Simulation summary

We ran DFT (r2SCAN) on MnRuSb [P4/nmm, no. 129] and found that its energy above the convex hull of competing phases is -5 meV/atom and its total density of states (TDOS) at EF is 0.28 per eV per atom.

When KLiSi₂O₅ [P2₁, no. 4] is calculated with DFT (r2SCAN), the energy above the convex hull of competing phases is 14 meV/atom.

When ThMn₂C [P4/nmm, no. 129] is calculated with r2SCAN+rVV10, the energy above the convex hull of competing phases is 77 meV/atom and the total density of states (TDOS) at EF is 0.43 per eV per atom.

When KSbSeS [P1, no. 1] is calculated with r2SCAN+rVV10, the energy above the convex hull of competing phases is 11 meV/atom.

When HgSc₂O₄ [C2/m, no. 12] is calculated with DFT (r2SCAN), the energy above the convex hull of competing phases is 5 meV/atom.

We ran DFT (r2SCAN) on Ca₂Re₂Si₂B [I4/mmm, no. 139] and found that its energy above the convex hull of competing phases is 78 meV/atom.

We ran r2SCAN+rVV10 on KNi₂P₂ [Cmcm, no. 63] and found that its energy above the convex hull of competing phases is -39 meV/atom and its total density of states (TDOS) at EF is 0.27 per eV per atom.

When (ClOF3)2(Cl2) [P-1] is calculated with r2SCAN+rVV10, the energy above the convex hull of competing phases is 29 meV/atom.

We ran DFT (r2SCAN) on Fe₂IrSi [P4/nmm, no. 129] and found that its energy above the convex hull of competing phases is -22 meV/atom and its total density of states (TDOS) at EF is 0.25 per eV per atom.

We ran DFT (r2SCAN) on HgZrF₆ [I4₁22, no. 98] and found that its energy above the convex hull of competing phases is 49 meV/atom.

We ran r2SCAN+rVV10 on MnSnO₃(OH) [Cc, no. 9] and found that its energy above the convex hull of competing phases is 40 meV/atom.

We ran r2SCAN+rVV10 on Cs3CuO3 [P63/m] and found that its energy above the convex hull of competing phases is 31 meV/atom.

We ran r2SCAN+U on NaV₂F₆ [P4/nbm, no. 125] and found that its energy above the convex hull of competing phases is 25 meV/atom.

We ran DFT (r2SCAN) on CaRhSi₃ [Cmmm, no. 65] and found that its energy above the convex hull of competing phases is 63 meV/atom and its total density of states (TDOS) at EF is 0.38 per eV per atom.

When Sc(CN₂)F [Pmmm, no. 47] is calculated with DFT (r2SCAN), the energy above the convex hull of competing phases is 20 meV/atom.

We ran DFT (r2SCAN) on La(AsF6)F2 [C2/c] and found that its energy above the convex hull of competing phases is 11 meV/atom.

We ran r2SCAN+rVV10 on RaBaPb [Pnma, no. 62] and found that its energy above the convex hull of competing phases is -16 meV/atom.

When Pb₇Th₃Si₆O₂₅ [P3, no. 143] is calculated with DFT (r2SCAN), the energy above the convex hull of competing phases is 46 meV/atom.

We ran r2SCAN+U on CoCrO(AsO₄) [C2/c, no. 15] and found that its energy above the convex hull of competing phases is 32 meV/atom.

We ran DFT (r2SCAN) on MgAu₂S₂ [I4̄2d, no. 122] and found that its energy above the convex hull of competing phases is 101 meV/atom.

When Sr2NiH5 [Pmn21] is calculated with DFT (r2SCAN), the energy above the convex hull of competing phases is 15 meV/atom.

When YHfNbO₆ [P1̄, no. 2] is calculated with DFT (r2SCAN), the energy above the convex hull of competing phases is 30 meV/atom.

When Tl4Mn3Se5 [Cm] is calculated with r2SCAN+rVV10, the energy above the convex hull of competing phases is 28 meV/atom and the total density of states (TDOS) at EF is 0.00 per eV per atom.

When Fe₃Ge [Pm3̄m, no. 221] is calculated with DFT (r2SCAN), the energy above the convex hull of competing phases is -17 meV/atom and the total density of states (TDOS) at EF is 0.35 per eV per atom.